{"formula": "HgPdS2", "sg": "P3m1, No. 156", "case": "at the lattice parameters of PtHgS2", "xc": "DFT-HSE06", "remark": "doubtful: it relaxed to a cell whose proportions differ from the given one's by over 8%", "theoretical direct band gap [eV]": 0.950}